Simulation summary

| formula | theory | reaction enthalpy ΔH_r (298 K) [kJ/mol] |
|---|---|---|
| the gas-phase protolysis Sb(N(CH3)2)3 + N2H4 → Sb(N(CH3)2)2(NH2NH) + HN(CH3)2 | PBE0-D3(BJ)//ωB97X-D3(BJ) | 1.3 |